DFT results

Within DFT (r2SCAN), K2NaInF6 in Fm-3m is found to have a computed E$_g$ of 6.41 eV.
Within PET-OMAD-S (machine-learned potential), rhombohedral BaRhSi$_2$ in R$\bar{3}$m, #166 is found to have a c$_{44}$ of 46.89 GPa, a ν$_{VRH}$ of 0.314, a longitudinal wave velocity of the polycrystalline aggregate of 4.736 km s⁻¹, a polycrystalline shear wave velocity of 2.466 km s⁻¹ and a Debye temperature from elastic constants of 296.8 K.